DFT results

## a regular Si-O bond near the interface of HfO2/nitrided SiO2 on Si(001), 1.4 Å into the amorphous SiO2 from interface 2, the first interface of SiO2 with HfO2, total charge 0, reaction: Si-O + H2 → Si-H + H-O
RPBE results
remark: one path at one site in one model; an end point may not be fully relaxed; not checked against measurements
barrier height for the reverse reaction: 0.58 eV

## Al on Si's site with added H near the interface of nitrided SiO2 on the polar faces of 4H-SiC, depth 0.5 Å into 4H-SiC measured from interface 1, the (0001) Si face of 4H-SiC facing nitrided SiO2
r2SCAN results
remark: one site in one model; its depth differs with its charge; not checked against measurements
passivation reaction energy Er w.r.t. H2 molecules, with the Fermi energy at the centre of the 4H-SiC band gap (negative values exothermic): -0.60 eV

## bare Si(111), with adatoms and rest atoms (2×2), Cl atom (bonded to Si of the surface) of reacted BCl3 (split into BCl2 (on Si) and Cl (on Si)), coverage 0.65 per nm²
PBEsol ΔSCF on r2SCAN+rVV10 geometries results
remark: its lab check passed, but had no case like this; the real surface's full reconstruction is left out; other products may be lower
Cl 2p3/2 binding energy (referenced to the vacuum level of the adsorbate-free surface, calibrated to one measured line): 203.99 eV

## a-Ta54Ti36N10, liquid-quenched
r2SCAN on PBEsol geometries results
remark: a learned potential made the glass
N(EF): 0.87 states/(eV atom)

## α-Al2O3(0001), chlorinated, with terminal Cl and bridging OH coverages of 5.1 and 5.1 nm⁻², reaction O-H* + AlMe3 → O-AlMe2* + CH4 (first ligand exchange), 1.37 nm² supercell
RPBE//r2SCAN+rVV10 results
remark: r2SCAN+rVV10 missed its lab check on barriers
E_act from the largest minimum-to-saddle rise: 2.36 eV
E(TS) − E(separated reactants): 2.90 eV
reverse Ea, largest rise from a local minimum to a saddle along the reverse path: 3.17 eV
largest energy rise from any state to any later state along the reaction coordinate, including product desorption: 2.90 eV

## H interstitial in amorphous In-Ga-Sn-O (In:Ga:Sn = 4:1:1), structure 3, 155 atoms per cell
DD-PBE0 + transition-state theory with r2SCAN prefactors results
remark: a learned potential made the glass; the activation energy is too high, to judge by measurements on In-Ga-Zn oxides; the highest saddle's energy is only estimated
log10 of the defect diffusion coefficient in cm²/s for charge state +1 at 100 °C: -19.0
log10 of the defect diffusion coefficient in cm²/s for charge state +1 at 200 °C: -15.3
log10 of the defect diffusion coefficient in cm²/s for charge state +1 at 300 °C: -12.9
log10 of the defect diffusion coefficient in cm²/s for charge state +1 at 400 °C: -11.2

## quartz (silicon dioxide) in P3221, complex formed by substitutional P on the Si site and substitutional B on the Si site, overall spin moment 1 μB when the defect charge is -1, 0 μB when it is -2, metastable arrangement when it is -1
DD-r2SCAN results
remark: one charge is never the lowest (negative U); the pair isn't bound at some charges; one vibration describes it poorly; such barriers missed their lab check, and real ones can be far lower
classical electron capture barrier at charge -1 from the configuration coordinate diagram: 0.01 eV
Marcus barrier for electron capture in charge state -1: 0.01 eV
ΔEb for h⁺ capture (Marcus), initial charge state -2: 1.66 eV

## WOCl4* dissociation into WOCl3* and Cl* on the Si-terminated (112) surface of tetragonal WSi2 with 12.1 preadsorbed O atoms per nm², surface cell area 1.24 nm²
rev-vdW-DF2 results
remark: this method missed its lab check on clean surfaces' barriers; the surface itself rearranges; it may split as it lands; the barrier may be far too high, as the path may not begin at the reactant's lowest pose; the layer rearranges into a higher form than its reference, and a lower one may exist; may include a further rebuilding of the surface; a lower path, on which other bonds change too, may exist
transition-state energy relative to the adsorbed reactant: 1.54 eV

## transition state of the gas-phase ligand exchange SiF4 + Si(CH3)3(N(CH3)2) → SiF3N(CH3)2 + SiF(CH3)3, on the singlet surface
ωB97X-D3(BJ) results
imaginary frequency magnitude: 136 cm-1
net Hirshfeld charge on the first reactant moiety: -0.21 e

## amorphous In-Ga oxide (In:Ga = 1:5), defect-free, quenched sample 7
HSE06 ΔSCF on r2SCAN geometries results
remark: such values missed their lab check; a learned potential made the glass
shift in mean XPS binding energy difference (O 1s − In 3d), referenced to crystalline In2O3: 0.09 eV
Δ(ΔBE) vs. crystalline β-Ga2O3 (mean O 1s BE minus mean Ga 2p BE): -0.19 eV

## aqueous oxidation of the Si-Si bond of SiF3-SiH2BH3⁻ (a cluster model of boron-doped silicon) by H2O2, microsolvated by 3 additional H2O, c(etchant) = 1 mol/L, oxidation in multiple steps
ωB97M-V/C-PCM//B3LYP-D4 results
remark: this method missed its lab check; the change with temperature is unreliable
log10 of the per-bond transition state theory rate in s⁻¹ at 80 °C in 1 M etchant: -3.6

## non-crystalline In–Ga–Zn oxide with [In]:[Ga]:[Zn] = 3:2:1, In atom (bonded to 6 O; 2.66 Å from the defect) at interstitial H (charge -1; as H on metal; nearest metals In at 1.8 Å, In at 1.9 Å, In at 2.7 Å, In at 3.0 Å and Zn at 3.2 Å)
LAK on r2SCAN geometries results
remark: such values missed their lab check, which had only other elements; a learned potential made the glass; usually not the lowest form at this charge
C_Q (e²qQ/h) of ¹¹⁵In: 355 MHz

## baddeleyite-type hafnia, complex formed by substitutional Y on the Hf site and substitutional Mg on the Hf site, charge 0, spin 1/2, about C1 symmetry, nucleus: Hf with 7 O at 2.05 to 2.29 Å, 2.29 Å from the atom with the most spin
HSE06 results
Voronoi atomic spin population ρ: -0.005 electrons
atomic d spin population ρd (PAW sphere): -0.005 electrons

## non-crystalline In–Ga–Zn oxide with [In]:[Ga]:[Zn] = 2:3:1, O atom (bonded to 1 In and 2 Ga; 3.36 Å from the defect) at interstitial H (charge +1; as a hydroxyl; nearest metals Zn at 2.3 Å, Ga at 2.6 Å, In at 2.6 Å, In at 2.7 Å and Ga at 2.9 Å)
LAK on r2SCAN geometries results
remark: such values missed their lab check; a learned potential made the glass
¹⁷O quadrupolar coupling constant C_Q: 4.50 MHz

## monolayer of WS2, one impact of a neutral 15 eV Ar atom, incident along the normal, aimed at a point 0.1 Å from the highest atom, which is S, on a line that passes 0.10 Å from S at the top and 1.73 Å from W 1.6 Å below the top, slab at 0 K, depths below the host's highest atom, negative above it
r2SCAN molecular dynamics results
remark: one trajectory, not a mean
instantaneous depth of the bombarding particle 1.3 fs into the trajectory: -3.74 Å
instantaneous depth of the bombarding particle 8.9 fs into the trajectory: -3.09 Å
instantaneous depth of the bombarding particle 16.7 fs into the trajectory: -2.44 Å
instantaneous depth of the bombarding particle 25.1 fs into the trajectory: -1.80 Å
instantaneous depth of the bombarding particle 29.4 fs into the trajectory: -1.56 Å
instantaneous depth of the bombarding particle 58.5 fs into the trajectory: -1.34 Å

## amorphous Ga-Zn-O with Ga:Zn = 1:1, Zn atom (with a share of the trapped electrons; neighbours O at 1.98, 1.98 and 2.28 Å; nearest metal Ga at 2.38 Å; 2.39 Å from the defect) at interstitial H (charge -1; as a hydroxyl; nearest metals Ga at 2.3 Å, Zn at 2.4 Å, Zn at 2.6 Å, Zn at 2.7 Å and Zn at 2.9 Å)
r2SCAN results
remark: not checked against measurements; a learned potential made the glass; metals trap two of the electrons; without the cell's charged background, about 0.2 eV higher per unit of positive charge; with the core hole its sign may differ
initial-state Zn 1s core-level binding energy shift relative to the Zn average in the defect-free film: 0.51 eV
ΔEB(Zn 1s, initial state) with respect to the same site in the defect-free cell: 0.82 eV

## amorphous In-Ga-Zn oxide (In:Ga:Zn = 1:1:2), Ga atom (bonded to 4 O; 3.81 Å from the defect) at an O vacancy holding two H (charge +2; as one H on metal and a hydroxyl; the missing O was bonded to 1 Ga and 2 Zn; nearest metals Ga at 1.9 Å, Zn at 2.0 Å, Zn at 2.5 Å, Ga at 3.3 Å and Zn at 3.4 Å)
r2SCAN results
remark: not checked against measurements; a learned potential made the glass; without the cell's charged background, about 0.2 eV higher per unit of positive charge; with the core hole its sign may differ
initial-state Ga 1s core-level binding energy shift relative to the Ga average in the defect-free film: 0.08 eV
ΔEB(Ga 1s, initial state) with respect to the same site in the defect-free cell: 0.11 eV

## amorphous HfO2/amorphous InGaZn4O7 heterostructure, Zn vacancy with added H (charge -1; 1.4 Å into the amorphous InGaZn4O7 from the interface; nearest its centre are H at 1.5 Å, O at 2.0 Å and O at 2.0 Å) in a stack
PBEsol on HSE06 geometries results
remark: atoms' shifts narrowly missed their lab check; one small model of the interface; includes a wider rearrangement of the stack; the passivant doesn't stay bonded at the defect
defect-induced initial-state O 1s binding-energy shift averaged over 2 atoms 2.0 Å from the defect center (lower-valued of 2 site types at that distance): 0.04 eV
initial-state O 1s core-electron binding energy shift (ΔCEBE) induced by the defect on one atom lying 2.0 Å from its centre, the higher in value of 2 classes at that radius: 0.58 eV
initial-state In 3d XPS shift produced by the defect at a single atomic site 2.2 Å from its center: -0.13 eV
initial-state O 1s XPS shift produced by the defect at a single atomic site 2.2 Å from its center: -0.03 eV
initial-state Ga 2p XPS shift produced by the defect at a single atomic site 2.4 Å from its center: 0.40 eV
initial-state O 1s XPS shift produced by the defect at a single atomic site 2.5 Å from its center: 0.11 eV

## gallium(III) nitride, complex formed by substitutional Be on the Ga site and substitutional Al on the Ga site, charge -1, atom: N with 1 Be at 1.85 Å, 1 Al at 1.88 Å and 2 Ga at 1.93 Å, 1.9 Å from the defect
r2SCAN results
N Bader charge q (ground state): -1.94 e
Bader charge difference Δq of N (defective minus pristine crystal): -0.33 e

## amorphous In-Ga-O with In:Ga = 1:1, metal atom (of those within 4 Å) whose 1s level changes most at an O vacancy (charge +2)
HSE06 on r2SCAN geometries results
remark: such values missed their lab check, which had only other elements; a learned potential made the glass; some sites aren't minima in HSE06; some sites include a lasting rearrangement of the glass
mean magnitude of the ¹¹⁵In quadrupolar coupling constant C_Q over 27 sites where that atom is In: 257 MHz
min abs(C_Q) for ¹¹⁵In over 27 sites where that atom is In: 105 MHz
largest ¹¹⁵In NMR quadrupolar coupling magnitude C_Q among 27 sites where the atom in question is indium: 414 MHz
variability (1 SD) in the magnitude of the ¹¹⁵In QCC (C_Q) across 27 In-occupied sites: 74 MHz
average absolute ¹¹⁵In quadrupole coupling constant C_Q for the 4 sites where In is bonded to 4 O: 307 MHz
average absolute ¹¹⁵In quadrupole coupling constant C_Q for the 16 sites where In is bonded to 5 O: 244 MHz

## monoclinic ZrO2 in P21/c, Cl on O's site next to Hf on Zr's site, charge 0, spin 1/2, on the O site with 3 Zr at a mean 2.09 Å, about C1 symmetry, nucleus: Zr with 7 O at 2.03 to 2.32 Å, 4.02 Å from the atom with the most spin
HSE06 results
remark: not checked against measurements
⁹¹Zr quadrupole coupling constant CQ: -26.9 MHz
nuclear quadrupole coupling asymmetry η: 0.69

## layered hexagonal (held flat) Al0.67Sc0.33N with Si on 8.33% of the cation sites and C on 8.33% of the anion sites, stress-free, one quasi-random Al28Sc16Si4C4N44 cell
HSE06 on r2SCAN+rVV10 geometries results
remark: not checked against measurements
total energy relative to the wurtzite structure: 139.7 meV per formula unit

## cubic BN (F-43m) with a 3.12% S fraction on the N sublattice (2.7×10²¹ cm⁻³), periodic dopants in charge state q = 0, undoped lattice parameters from r2SCAN, w/o SOC
HSE06 on r2SCAN geometries results
remark: this method missed its lab check
calculated dopant-induced band-gap change ΔEg between host-derived band edges: -0.356 eV

## initially bare 4H-SiC(11-20), after adsorbing 3.7 O per nm², reaction O(g) → O(surface), 1.07 nm² cell
RPBE//r2SCAN+rVV10 results
remark: r2SCAN+rVV10 missed its lab check on metals; a lower structure may exist; a rebuilt layer, which a real surface needn't reach
ΔEr averaged over coverage from 0 to this value: -6.63 eV

## ferroelectric Pca2_1 HfO2(001) film sandwiched between Ti-terminated TiN(111) electrodes under short-circuit conditions, 8 cation planes thick, rock-salt TiN strained to fit the film, abrupt single-domain model, polarization counted from cubic fluorite, with 1/2 O added for each outermost cation at its top interface, at the bottom electrode
r2SCAN+rVV10 results
remark: this method missed its lab check; includes any change in the interface's bonding
electron barrier change ΔΦn upon polarization switching (away from the electrode minus toward it): -0.24 eV
effective charge-screening length l_eff: -0.020 Å

## an N vacancy with added 2 F near the interface of Al2O3 on Al0.25Ga0.75N(0001), 1.5 Å into the Al0.25Ga0.75N from interface 1, the Ga face, (0001), of Al0.25Ga0.75N against Al2O3
TASK results
remark: one site in one model; one charge is only metastable; includes a wider rearrangement of the stack; the defect moves or rebonds away from this site; the same calculation in HSE06 missed its lab check
trap energy ET − EV for the +2/+1 transition, with respect to the Al0.25Ga0.75N valence band: -0.64 eV

## amorphous In-Ga-Zn oxide (In:Ga:Zn = 3:1:1), In atom (bonded to 6 O at 2.10 to 2.34 Å), defect-free, quenched sample 6
HSE06 on r2SCAN geometries results
remark: such values missed their lab check, which had only other elements; a learned potential made the glass
C_Q (e²qQ/h) of ¹¹⁵In: 184 MHz

## polar orthorhombic (Pca21) HfO2 with uncompensated vacancies on 1.56% of the O sites, (001) film at 0% biaxial strain, Hf32O63 cell, uniform polarization reversal with oxygen crossing the cation planes, through Pbcm
HSE06 on r2SCAN+rVV10 geometries results
calculated E_gap (at the transition state): 3.17 eV

## silicon carbodiimide nitride in Aea2, substitutional In on the C site
r2SCAN results
dNN(In–N) at q = -1: 1.90 Å
off-center displacement of In (charge state -1): 1.02 Å
dNN(In–N) at q = -2: 2.01 Å
off-center displacement of In (charge state -2): 1.20 Å
dNN(In–N) at q = -3: 1.99 Å
off-center displacement of In (charge state -3): 1.24 Å

## H-terminated Si(001)-(2×1) under −3.0% biaxial strain, neutral Ga atom on Si's site, 2.22 nm² supercell
rev-vdW-DF2//r2SCAN+rVV10 results
remark: r2SCAN+rVV10 missed its lab check
segregation energy from the ninth atomic layer to the top atomic layer (negative if favourable): -0.05 eV
ΔE_seg, 9th-to-2nd-layer, negative = favorable: 0.02 eV
segregation energy from the ninth atomic layer to the third atomic layer (between the dimer rows), negative if favorable: -0.16 eV
segregation energy from the ninth atomic layer to the third atomic layer (under a dimer row), negative if favorable: 0.14 eV
E_seg from layer 9 to layer 4 between dimer rows, negative if favourable: -0.09 eV
layer-9-to-layer-4 segregation energy at an under-row site, negative for favourable segregation: 0.16 eV

## reduced-density amorphous InGaZnO4 (ρ = 4.75 g cm⁻³), metal with the most spin at an O vacancy holding one H (charge 0; with one electron trapped on metals)
LAK on r2SCAN geometries results
remark: not checked against measurements; a learned potential made the glass; the isotropic part lacks core polarization; such forms are almost never the stable ones; some sites may ionize in a larger cell; some sites have a separate and much higher structure than the next lower charge's
¹¹⁵In A_iso, averaged over the 18 sites where that atom is In: 5948 MHz
A_iso(¹¹⁵In) (min. of 18 sites where that metal is In): 2547 MHz
maximum ¹¹⁵In a_iso across the 18 sites where that metal is indium: 7918 MHz
site-to-site 1σ variation in the isotropic hyperfine coupling of ¹¹⁵In over the 18 sites where that is In: 1603 MHz
isotropic part of the ¹¹⁵In hyperfine tensor, mean for the 10 sites bonded to 3 O: 6789 MHz
isotropic part of the ¹¹⁵In hyperfine tensor, mean for the 4 sites bonded to 4 O: 5648 MHz

## RuSi in Pm-3m, interstitial Ga
PBEsol on r2SCAN geometries results
remark: not checked against measurements; it pushes an atom of Si off its site
solution energy of Ga relative to bulk Ga: 6.65 eV